Calculated properties

Q: What does DFT-r2SCAN give for P incorporated on the C sublattice in 2H-SiC (on 1 of 24 sublattice sites)?
A: The substitution energy is 3.57 eV.

Q: What does PET-OMat-S+D3(BJ) (machine-learned potential) give for Bi incorporated on the Pb sublattice in 4H-PbI₂ (on 1 of 8 sublattice sites)?
A: The substitution energy is 1.42 eV.

Task: estimate the r2SCAN+rVV10 result for Tl incorporated on the Rb sublattice in ordered Cs₀.₅Rb₀.₅SbO₃ (No. 225) (on 1 of 4 sublattice sites) (remark: doubtful: it includes the strain energy of another functional's geometry).
Answer: substitution energy 1.83 eV

Q: What does DFT (LDA) give for O incorporated on the N sublattice (site 1 of 2) in beta-Si₃N₄ (on 1 of 24 sublattice sites) (remark: doubtful: it includes the strain energy of another functional's geometry)?
A: The substitution energy is 0.98 eV.